Simulation summary

tetragonal Au₃Li (No. 139), ε_biax = +2.25% in the (001) plane
functional: PET-MAD-S 1.6 (machine-learned potential)
elastic strain energy: 4.045 meV atom⁻¹
mean in-plane stress σ_∥ (positive = tensile): 1.489 GPa